First-principles data

1. 2H-silicon: SCC-DFTB (tight binding) total energy with respect to the diamond structure 9.84 meV per atom